| formula | space group | method | remark | ΔH_mix relative to AsP3 (R3m) and SbP3 (R3m) [meV atom⁻¹] |
|---|---|---|---|---|
| monoclinic As1 P6 Sb1 | Pm | DFT-LDA | doubtful: it includes the strain energy of another functional's geometry | 7.711 |